Calculations on Sr3IrO5 in P4/mbm with DFT (r2SCAN) (remark: the magnetic order is undecided) yield a total magnetic moment per atom of 0.00 Bohr magnetons per atom.
With DFT (r2SCAN), we obtain for Mn2Co4GeSi in P4/mmm a total magnetic moment per atom of 1.25 Bohr magnetons per atom.
Calculations on Y3CuAs2O2 in C2/m with r2SCAN+rVV10 yield a total magnetic moment per atom of 0.00 Bohr magnetons per atom.
With r2SCAN+rVV10, we obtain for Ti3PtP2 in Cmcm a total magnetic moment per atom of 0.00 Bohr magnetons per atom.